According to r²SCAN, As2KSi10TaTi5 [#44] has an E_form of -0.56 eV atom⁻¹.
At the r2SCAN+rVV10 level, PbTiO4 [C2/c] shows an E_form of -2.14 eV atom⁻¹.
At the r²SCAN level, brannerite-type ZnV2O6 [C2/m] shows a shear modulus of elasticity of 37 GPa and an E of 92 GPa.
According to r²SCAN, AlC2NSi2 [#31] has a ρ of 3.23 g/cm3, an E_hull (compound itself excluded from the hull) of 27 meV atom⁻¹ and an E_coh of 6.21 eV atom⁻¹.
At the r²SCAN level, Dy9F11H4O15Pr6 [#38] shows a volume per atom of 12.6 Å³/atom.
At the GGA-PBEsol level, Sc3Rh4Hg2H [I4/mmm] shows a shear modulus of elasticity of 31 GPa and an E of 87 GPa.
At the r2SCAN+rVV10 level, In4Li4Mg3S20Zn9 [#1] shows a ρ of 3.54 g/cm3, an E_hull (compound itself excluded from the hull) of 35 meV atom⁻¹ and an E_coh of 3.59 eV atom⁻¹.
At the r²SCAN level, Tl2SiF6 [R-3m] shows a ρ of 6.36 g/cm3 and an E_coh of 4.44 eV atom⁻¹. Experimentally, Tl2SiF6 (Fm-3m) has a density of 5.72 g/cm³.